Simulation summary

With r2SCAN meta-GGA, we obtain for a BiAlSiO5(010) slab [#14] a surface energy γ of 0.72 J m⁻².
With r2SCAN meta-GGA, we obtain for metamunirite (sodium trioxovanadate(V)) a bulk modulus K of 48 GPa.
With r2SCAN meta-GGA, we obtain for AcNb3O9 [#19] a density of 6.64 g/cc, an energy above the convex hull of competing phases of -11 meV per atom and a cohesive energy Ec of 6.87 eV atom⁻¹.
With r²SCAN+rVV10, we obtain for AsTe [#225] a shear modulus of 24 GPa and a Young's modulus (Y) of 65 GPa.
Calculations on CsTa20Te3Se5 [#8] with a learned potential, on slabs that it relaxed and DFT didn't yield a weighted surface energy ⟨γ⟩ from the Wulff construction (slabs optimised with an ML potential, not with DFT) of 0.45 J m⁻², a relative area of the predominant {hkl} family on the equilibrium crystal shape (ECS), from MLIP-optimized slabs without DFT reoptimization of 79 %, a flatness of the Wulff construction from slabs optimized with a machine-learned interatomic potential and not with DFT of 7.32, an equilibrium crystal shape (ECS) elongation from MLFF-relaxed slabs without DFT relaxation of 1 and a Wulff particle sphericity Ψ (surface slabs relaxed by a machine-learning force field, not DFT) of 0.52.
Calculations on a V7Ir(105) slab [#139] with r2SCAN meta-GGA yield a workfunction of 4.00 eV.
With r2SCAN meta-GGA, we obtain for La2OTe2 [C2/m] a volume of 30.5 Å^3/atom.
Calculations on Tl3PmCl6 [#14] with r²SCAN+rVV10 yield a volume of 31.3 Å^3/atom.
With r²SCAN+rVV10, we obtain for KThIr3Si3 [#129] a volume of 21.3 Å^3/atom.
With rev-vdW-DF2, we obtain for hcp Xe [P63/mmc] a theoretical volume deformation potential aV of the bandgap of -0.44 eV, a pressure coefficient of the energy gap (dE_g/dp) of 136.7 meV per GPa and a theoretical dE_g^dir/d ln V of -0.44 eV.
Calculations on V2Mo2O11 [#12] with r2SCAN meta-GGA yield a density of 3.85 g/cc, an energy above the convex hull of competing phases of 28 meV per atom and a cohesive energy Ec of 5.69 eV atom⁻¹.
Calculations on Hf2(CN2)N2 [P-3m1] with HSE06 hybrid DFT yield a theoretical band gap of 3.57 eV.
Calculations on MgGaPSe [#160] with r²SCAN+rVV10 yield a shear modulus of 31 GPa and a Young's modulus (Y) of 81 GPa.
Calculations on PrClF2 [#11] (ion: F, by: vacancy, directions: 1) with r²SCAN+rVV10 (on a learned potential's structures, which DFT didn't relax again where its forces were small, with any size correction from that potential's own relaxations) yield an activation energy for fluorine migration by the vacancy mechanism along the most favourable path of 0.11 eV.
Calculations on an Y2Ni4Ga3(131) slab [#64] (without spin polarization) with r2SCAN meta-GGA yield a surface energy γ of 1.52 J m⁻².
Calculations on GeSi8 [#4] with r²SCAN+rVV10 yield a volume of 20.5 Å^3/atom.